Within PBEsol at r2SCAN's lattice, a silicon self-interstitial (Si_i) in β-Si3N4 (charge -1, Cs symmetry, atom: the defect's Si, with 1 N and 2 Si as neighbours) is found to have a single-atom (Einstein) wavenumber (stiffest axis, with all other atoms held) of 382 cm-1. Within rev-vdW-DF2, CH3* + O* → CH2* + OH* on Cu(111) is found to have a C-H distance in the transition state (breaking bond) of 1.43 Å, a H-O distance in the transition state (forming bond) of 1.25 Å, a magnitude of the transition state's imaginary frequency (rigid slab) of 1563 cm-1, a net Bader charge on the adsorbate in the transition state of -1.15 e and a zero-point correction to the forward barrier of -0.15 eV. Within r2SCAN+rVV10, EtSH adsorbed on bare bixbyite In2O3(111) (coverage 0.56 per nm², reacted: split into C2H5S (on In) and H (on O), 1 S-H bond opened) (remark: not checked against measurements; other products may be lower) is found to have a reactive adsorption energy from the gas (negative if exothermic) of -2.48 eV. SiClF3/RuSi(110) (CsCl-type, Ru/Si-terminated) was studied in r2SCAN+rVV10//rev-vdW-DF2 (remark: the same calculation in rev-vdW-DF2 missed its lab check on binding energies), where its harmonic free energy of adsorption at 10 Pa (200 °C) equals 0.82 eV, its harmonic free energy of adsorption at 10 Pa (300 °C) equals 1.05 eV and its harmonic free energy of adsorption at 10 Pa (400 °C) equals 1.27 eV.